Calculated properties

Sb2Sc6SeTe3 (No. 12) / r2SCAN / orbital-resolved DOS at E_F for Sc 3d (eV⁻¹ per Sc atom): 0.85 / orbital-resolved DOS at E_F for Sb 5s (eV⁻¹ per Sb atom): 0.005 / orbital-resolved DOS at E_F for Sb 5p (eV⁻¹ per Sb atom): 0.050 / orbital-resolved DOS at E_F for Te 5s (eV⁻¹ per Te atom): 0.003 / orbital-resolved DOS at E_F for Te 5p (eV⁻¹ per Te atom): 0.057 / orbital-resolved DOS at E_F for Se 4p (eV⁻¹ per Se atom): 0.025
Cu2InSe2S (Cc) / r2SCAN / elastic stiffness C11: 107 GPa / elastic stiffness C12: 53.8 GPa / elastic stiffness C13: 47.3 GPa / elastic stiffness C22: 103 GPa / elastic stiffness C23: 51.8 GPa / elastic stiffness C33: 110 GPa
Ca3Si4Zn4 (No. 71) / r2SCAN / interband contribution to ε_2 at 0.5 eV: 16 / interband contribution to ε_2 at 0.75 eV: 14 / interband contribution to ε_2 at 1 eV: 13 / interband contribution to ε_2 at 1.25 eV: 12 / interband contribution to ε_2 at 1.5 eV: 7.3 / interband contribution to ε_2 at 2 eV: 14
CaCuO7P2 (No. 14) / r²SCAN+U / total magnetic moment per atom: 0.00 μB per atom